TiFeSe2F2 (space group Pm)
functional: rev-vdW-DF2
energy of formation: -1.6 eV/atom

La2Mg2PSb2 (space group I4/mmm)
functional: r2SCAN+D3(BJ)-ATM
energy of formation: -1.1 eV/atom

BiPd6Zr (space group P4/mmm)
functional: rMS-RPBEl
energy of formation: -0.6 eV/atom

Al4CoGd2Sn2 (space group I4/mmm)
functional: r²SCAN
remark: doubtful: it includes the strain energy of another functional's geometry
energy of formation: -0.5 eV/atom

MnFe3PdNi (space group Pm)
functional: GGA-PBEsol
energy of formation: 0.1 eV/atom

AgClRaS (space group P4/nmm)
functional: GGA-PBEsol
energy of formation: -1.4 eV/atom

As2Sc3Se (space group P-3m1)
functional: r²SCAN
energy of formation: -1.7 eV/atom

CaNaSiTl (space group F-43m)
functional: rev-vdW-DF2
energy of formation: -0.2 eV/atom